## Ca6Zn5Al [Cmmm]
DFT (r2SCAN) results
per-atom electron population of the occupied Zn(3d) states: 10
normalized first moment of the occupied Zn 3d projected density of states about E$_F$: -7.18 eV
per-atom electron population of the occupied Al(3p) states: 3.5
normalized first moment of the occupied Al 3p projected density of states about E$_F$: -1.25 eV

## KZnBr3·2H2O [P21/c]
DFT (r2SCAN) results
per-atom electron population of the occupied H(1s) states: 0.4
centroid of the occupied H 1s PDOS (E$_{VBM}$ = 0): -7.46 eV
per-atom electron population of the occupied Br(4p) states: 5.7
centroid of the occupied Br 4p PDOS (E$_{VBM}$ = 0): -0.86 eV

## GeMnRu$_2$ [P4/mmm]
DFT (r2SCAN) results
per-atom electron population of the occupied Ge(4p) states: 2.8
normalized first moment of the occupied Ge 4p projected density of states about E$_F$: -4.67 eV

## O$_{15}$Ti$_8$ [P1]
r²SCAN+U results
per-atom electron population of the occupied Ti(3d) states: 1.9
centroid of the occupied Ti 3d PDOS (E$_{VBM}$ = 0): -5.40 eV
per-atom electron population of the occupied O(2p) states: 4.9
centroid of the occupied O 2p PDOS (E$_{VBM}$ = 0): -5.02 eV

## CaMo$_2$O$_4$ [Pnma]
r²SCAN+U results
per-atom electron population of the occupied Mo(4d) states: 4.1
centroid of the occupied Mo 4d PDOS (E$_{VBM}$ = 0): -2.93 eV
per-atom electron population of the occupied O(2p) states: 5.1
centroid of the occupied O 2p PDOS (E$_{VBM}$ = 0): -4.02 eV

## BiGaSnSr$_2$ [Pmmn]
r²SCAN+rVV10 results
per-atom electron population of the occupied Ga(4s) states: 1.2
normalized first moment of the occupied Ga 4s projected density of states about E$_F$: -6.68 eV
per-atom electron population of the occupied Ga(4p) states: 2.3
per-atom electron population of the occupied Sn(5s) states: 1.5
normalized first moment of the occupied Sn 5s projected density of states about E$_F$: -7.13 eV
per-atom electron population of the occupied Sn(5p) states: 3.4

## PbH4Se [Cmcm]
r²SCAN+rVV10 results
per-atom electron population of the occupied Pb(6s) states: 1.9
centroid of the occupied Pb 6s PDOS (E$_{VBM}$ = 0): -6.94 eV
per-atom electron population of the occupied Pb(6p) states: 1.7
per-atom electron population of the occupied H(1s) states: 1.0
centroid of the occupied H 1s PDOS (E$_{VBM}$ = 0): -5.99 eV
per-atom electron population of the occupied Se(4p) states: 4.6

## Ga$_2$Te$_6$Zn$_3$ [C2]
r²SCAN+rVV10 results
per-atom electron population of the occupied Zn(3d) states: 10
centroid of the occupied Zn 3d PDOS (E$_{VBM}$ = 0): -7.07 eV
per-atom electron population of the occupied Ga(4s) states: 1.2
centroid of the occupied Ga 4s PDOS (E$_{VBM}$ = 0): -7.21 eV
per-atom electron population of the occupied Ga(4p) states: 1.9
per-atom electron population of the occupied Te(5s) states: 1.8

## O$_3$S$_4$Sr$_3$V$_2$ [P6$_3$]
DFT (r2SCAN) results
per-atom electron population of the occupied V(3d) states: 3.3
centroid of the occupied V 3d PDOS (E$_{VBM}$ = 0): -3.59 eV
per-atom electron population of the occupied O(2p) states: 4.9
centroid of the occupied O 2p PDOS (E$_{VBM}$ = 0): -4.73 eV
per-atom electron population of the occupied S(3p) states: 5.0
centroid of the occupied S 3p PDOS (E$_{VBM}$ = 0): -2.85 eV

## dicopper trioxide [R$\bar{3}$c]
DFT (r2SCAN) results
per-atom electron population of the occupied Cu(3d) states: 8.9
centroid of the occupied Cu 3d PDOS (E$_{VBM}$ = 0): -3.65 eV
per-atom electron population of the occupied O(2p) states: 5.0
centroid of the occupied O 2p PDOS (E$_{VBM}$ = 0): -3.46 eV

## barium tungstate [P2$_1$/m]
DFT (r2SCAN) results
per-atom electron population of the occupied Ba(5p) states: 5.9
centroid of the occupied Ba 5p PDOS (E$_{VBM}$ = 0): -10.41 eV
per-atom electron population of the occupied W(5d) states: 3.1
centroid of the occupied W 5d PDOS (E$_{VBM}$ = 0): -4.36 eV
per-atom electron population of the occupied O(2p) states: 4.9
centroid of the occupied O 2p PDOS (E$_{VBM}$ = 0): -2.54 eV

## Br$_6$InNa$_2$Tl$_3$ [C2/m]
r²SCAN+rVV10 results
per-atom electron population of the occupied Tl(6s) states: 1.9
centroid of the occupied Tl 6s PDOS (E$_{VBM}$ = 0): -4.54 eV
per-atom electron population of the occupied Tl(6p) states: 0.8
per-atom electron population of the occupied In(5s) states: 1.9
centroid of the occupied In 5s PDOS (E$_{VBM}$ = 0): -2.66 eV
per-atom electron population of the occupied In(5p) states: 0.9

## Al$_6$Cu$_4$La [P$\bar{6}$m2]
DFT (r2SCAN) results
per-atom electron population of the occupied La(5d) states: 2.5
normalized first moment of the occupied La 5d projected density of states about E$_F$: -2.63 eV
per-atom electron population of the occupied La(4f) states: 0.2
normalized first moment of the occupied La 4f projected density of states about E$_F$: -1.75 eV
per-atom electron population of the occupied Cu(3d) states: 9.7
normalized first moment of the occupied Cu 3d projected density of states about E$_F$: -4.12 eV

## AgCl$_4$MnRb [P2$_1$/m]
r²SCAN+U+rVV10 results
per-atom electron population of the occupied Rb(4p) states: 6.0
centroid of the occupied Rb 4p PDOS (E$_{VBM}$ = 0): -9.56 eV
per-atom electron population of the occupied Ag(4d) states: 9.9
centroid of the occupied Ag 4d PDOS (E$_{VBM}$ = 0): -1.71 eV
per-atom electron population of the occupied Mn(3d) states: 5.2
centroid of the occupied Mn 3d PDOS (E$_{VBM}$ = 0): -2.87 eV

## BaGa$_6$Zn$_2$ [P4/mmm]
DFT (r2SCAN) results
per-atom electron population of the occupied Ga(4p) states: 2.2
normalized first moment of the occupied Ga 4p projected density of states about E$_F$: -3.84 eV

## (C$_6$H$_{12}$N$_{10}$)Cl$_2$ [P$\bar{1}$]
r²SCAN+rVV10 results
per-atom electron population of the occupied Cl(3p) states: 5.7
centroid of the occupied Cl 3p PDOS (E$_{VBM}$ = 0): -1.44 eV

## AsOF3 [P1]
r²SCAN+rVV10 results
per-atom electron population of the occupied F(2p) states: 5.5
centroid of the occupied F 2p PDOS (E$_{VBM}$ = 0): -2.55 eV

## CuTaTe2 [P21/m]
DFT (r2SCAN) results
per-atom electron population of the occupied Cu(3d) states: 9.8
normalized first moment of the occupied Cu 3d projected density of states about E$_F$: -3.17 eV
per-atom electron population of the occupied Ta(5d) states: 4.1
normalized first moment of the occupied Ta 5d projected density of states about E$_F$: -2.45 eV
per-atom electron population of the occupied Te(5s) states: 1.8
normalized first moment of the occupied Te 5s projected density of states about E$_F$: -12.08 eV

## B$_2$IrMo$_2$ [Pnnm]
DFT (r2SCAN) results
per-atom electron population of the occupied Mo(4d) states: 5.1
normalized first moment of the occupied Mo 4d projected density of states about E$_F$: -3.60 eV
per-atom electron population of the occupied Ir(5d) states: 7.8
normalized first moment of the occupied Ir 5d projected density of states about E$_F$: -3.98 eV
per-atom electron population of the occupied B(2p) states: 2.5
normalized first moment of the occupied B 2p projected density of states about E$_F$: -5.36 eV

## RbSrGaF6 [P312]
DFT (r2SCAN) results
per-atom electron population of the occupied Rb(4p) states: 6.0
centroid of the occupied Rb 4p PDOS (E$_{VBM}$ = 0): -6.39 eV
per-atom electron population of the occupied Ga(4s) states: 0.4
centroid of the occupied Ga 4s PDOS (E$_{VBM}$ = 0): -4.15 eV
per-atom electron population of the occupied Ga(4p) states: 0.5
centroid of the occupied Ga 4p PDOS (E$_{VBM}$ = 0): -2.33 eV

## AuCuHfTi [P4mm]
DFT (r2SCAN) results
per-atom electron population of the occupied Hf(5d) states: 3.2
normalized first moment of the occupied Hf 5d projected density of states about E$_F$: -1.87 eV
per-atom electron population of the occupied Ti(3d) states: 2.9
normalized first moment of the occupied Ti 3d projected density of states about E$_F$: -1.49 eV
per-atom electron population of the occupied Cu(3d) states: 9.7
normalized first moment of the occupied Cu 3d projected density of states about E$_F$: -3.29 eV

## O$_{22}$Sn$_5$W$_8$ [P6$_3$/m]
r²SCAN+U results
per-atom electron population of the occupied Sn(5s) states: 1.6
centroid of the occupied Sn 5s PDOS (E$_{VBM}$ = 0): -3.87 eV
per-atom electron population of the occupied Sn(5p) states: 1.1
centroid of the occupied Sn 5p PDOS (E$_{VBM}$ = 0): -3.26 eV
per-atom electron population of the occupied W(5d) states: 3.5
centroid of the occupied W 5d PDOS (E$_{VBM}$ = 0): -4.36 eV

## Mg3Ag2Zn [Cmmm]
DFT (r2SCAN) results
per-atom electron population of the occupied Ag(4d) states: 9.9
normalized first moment of the occupied Ag 4d projected density of states about E$_F$: -5.48 eV
per-atom electron population of the occupied Zn(3d) states: 10
normalized first moment of the occupied Zn 3d projected density of states about E$_F$: -7.68 eV

## uranium diantimonide [P4/nmm]
r²SCAN+rVV10 results
per-atom electron population of the occupied U(6d) states: 2.8
per-atom electron population of the occupied U(5f) states: 3.0
normalized first moment of the occupied U 5f projected density of states about E$_F$: -0.76 eV
per-atom electron population of the occupied Sb(5s) states: 1.5
normalized first moment of the occupied Sb 5s projected density of states about E$_F$: -9.13 eV
per-atom electron population of the occupied Sb(5p) states: 3.2